Computed values

Task: estimate the SOGGA result for the point defect Cl_{S} in CsCuS (#63) (sublattice concentration 1/12) (remark: doubtful: it includes the strain energy of another functional's geometry).
Answer: substitution energy 1.31 eV

Task: estimate the HSE result for the point defect C_{N} (site 5 of 5) in Ga2In3N8Sc3 (#12) (sublattice concentration 1/24) (remark: doubtful: it includes the strain energy of another functional's geometry).
Answer: substitution energy 3.55 eV

Q: What does r²SCAN+rVV10 give for the point defect N_{O} in O6PtRa2Sc (#225) (sublattice concentration 1/24)?
A: The substitution energy is 4.17 eV.

Q: What does LDA give for the point defect Ag_{Pt} in B20 AlPt (sublattice concentration 1/16) (remark: doubtful: it includes the strain energy of another functional's geometry)?
A: The substitution energy is 1.55 eV.

Task: estimate the PET-OMat-S (machine-learned potential) result for the point defect Zn_{Au} in AuF2 (#64) (sublattice concentration 1/8) (remark: doubtful: it includes the strain energy of another functional's geometry).
Answer: substitution energy -3.34 eV

Task: estimate the r²SCAN+rVV10 result for I substituting for Se (site 1 of 3) in Ge4SSe3 (P21) (1 in 12).
Answer: substitution energy 1.03 eV

Q: What does SOGGA11 give for the point defect Bi_{S} (site 1 of 2) in Pb5S2SeTe2 (#5) (sublattice concentration 1/6) (remark: doubtful: it includes the strain energy of another functional's geometry)?
A: The substitution energy is 1.66 eV.

Task: estimate the HSE result for the point defect Au_{Cu} in Cu2Hf (#191) (sublattice concentration 1/24) (remark: doubtful: it includes the strain energy of another functional's geometry).
Answer: substitution energy -0.66 eV

Task: estimate the TM result for the point defect Cl_{O} (site 5 of 7) in β-BaO14P4V2 (sublattice concentration 1/28) (remark: doubtful: it includes the strain energy of another functional's geometry).
Answer: substitution energy 3.73 eV

Task: estimate the HSE result for the point defect In_{Al} in L12 Al3Ti (#221) (sublattice concentration 1/24).
Answer: substitution energy 0.84 eV

Task: estimate the r²SCAN+rVV10 result for the point defect Mn_{Mg} in Au2MgY (#194) (sublattice concentration 1/8).
Answer: substitution energy 0.57 eV

Q: What does r²SCAN give for Ru substituting for Ir in Ti3Ir2Si3 (Cmcm) (1 in 12)?
A: The substitution energy is 0.55 eV.

Task: estimate the LDA result for the point defect Bi_{Sn} in a sheet of GeSe4Sn (sublattice concentration 1/4) (remark: doubtful: it includes the strain energy of another functional's geometry).
Answer: substitution energy 0.77 eV

Task: estimate the r²SCAN+rVV10 result for a vanadium substitutional on antimony (3-fold site) in orthorhombic S3Sb2 (sublattice concentration 1/16).
Answer: substitution energy -1.24 eV

Q: What does GGA-PBEsol give for Ta substituting for Y in YB6 (Pm-3m) (1 in 4)?
A: The substitution energy is 4.33 eV.

Task: estimate the r²SCAN+rVV10 result for Si substituting for Zn in kesterite Cu2ZnGeS4 (I-4) (1 in 5) (remark: doubtful: it includes the strain energy of another functional's geometry).
Answer: substitution energy 2.99 eV

Task: estimate the r²SCAN result for Si substituting for C (next to 6 Hf) in Hf2Nb2WC5 (R3m) (1 in 20) (remark: doubtful).
Answer: substitution energy 4.08 eV

Task: estimate the HSE result for Hg substituting for Al (site 6 of 9) in Pt4Cu2Al9 (P3m1) (1 in 27).
Answer: substitution energy 0.98 eV

Task: estimate the r²SCAN-L result for the point defect Zn_{Ga} in Al3As2GaSb2 (#115) (sublattice concentration 1/4) (remark: doubtful: it includes the strain energy of another functional's geometry).
Answer: substitution energy 0.51 eV

Task: estimate the LDA result for Sb substituting for Ge in Mg3PtAl3Ge2 (P-62m) (1 in 6) (remark: doubtful: it includes the strain energy of another functional's geometry).
Answer: substitution energy 0.26 eV

Task: estimate the GGA-PBEsol result for Zn substituting for Ni (5-fold site) in Sr2MnNi3Ge4 (C222) (1 in 9) (remark: doubtful: it relaxed to a cell whose proportions differ from the given one's by over 8%).
Answer: substitution energy 0.39 eV

Task: estimate the r²SCAN+SOC result for the point defect Zn_{Cu} in CuInSSe (#24) (sublattice concentration 1/8) (remark: doubtful: it includes the strain energy of another functional's geometry).
Answer: substitution energy 0.17 eV

Q: What does MACE-MPA-0 (machine-learned potential) give for the point defect Sn_{Si} in HfNi4Si2 (#136) (sublattice concentration 1/8)?
A: The substitution energy is 1.96 eV.

Task: estimate the HSE result for the point defect Pt_{Pd} in B20 AlPd (sublattice concentration 1/16).
Answer: substitution energy -0.41 eV